First-principles data

| crystal | case | functional | remark | result |
|---|---|---|---|---|
| pristine ruthenium (0001) substrate | C atom (bonded to 3 H and Si; one of 6 alike) of intact adsorbed SiMe3(NHSiMe3), at a coverage of 0.99/nm² | r2SCAN+rVV10 | at best metastable, as a reacted form is lower | r(C-H) 1.09 Å; r(C-Si) 1.87 Å; height above the topmost non-hydrogen atom of the adsorbate-free surface 5.7 Å |
| O(2×1)/Mo(110) with threefold-hollow adsorption at θ_O = 0.5 | C atom (in C2H5S; bonded to 3 H and C) of reacted EtSH (split into C2H5S (on Mo) and H (on Mo)), at a coverage of 0.89/nm² | r2SCAN+rVV10 | other products may be lower | r(C-H) 1.09 Å; carbon–carbon bond length 1.51 Å; height above the topmost non-hydrogen atom of the adsorbate-free surface 3.1 Å |
| amorphous SiO2 surface at a coverage of 4.1 OH per nm² | C atom (in C3H8HfN; bonded to 3 H and C) of the adsorbed product of the step O-H* + (O)2Hf(NEtMe)2* → (O)3Hf(NEtMe)* + HNEtMe (earlier: Hf(NEtMe)4 binds at O-H and loses NEtMe as HNEtMe, then the grafted group loses NEtMe as HNEtMe to another O-H), at a coverage of 0.69/nm² | r2SCAN+rVV10 | one small patch, and a learned potential made the glass; the surface is metastable, as it has a lower form; the product may have lower forms | r(C-H) 1.09 Å; carbon–carbon bond length 1.52 Å; height above the topmost non-hydrogen atom of the adsorbate-free surface 3.5 Å |
| amorphous HfO2 with 6.7 OH per nm² | C atom (in CH3O3S; bonded to 3 H and S) of reacted MeSO3H (split into CH3O3S (on Hf) and H (on O)), coverage 0.84 per nm² | r2SCAN+rVV10 | one small patch, and a learned potential made the glass; other products may be lower | r(C-H) 1.09 Å; r(C-S) 1.77 Å; height above the topmost non-hydrogen atom of the adsorbate-free surface 0.5 Å |
| hydroxylated α-Al2O3(0001), with 15.3 bridging OH per nm² | C atom (in C12H30HfN3; bonded to 3 H and C; one of 6 alike) of the adsorbed product of the step O-H* + Hf(NEt2)4 → O-Hf(NEt2)3* + HNEt2, coverage 0.73 per nm² | r2SCAN+rVV10 | the product may have lower forms | r(C-H) 1.09 Å; carbon–carbon bond length 1.53 Å; height above the topmost non-hydrogen atom of the adsorbate-free surface 4.7 Å |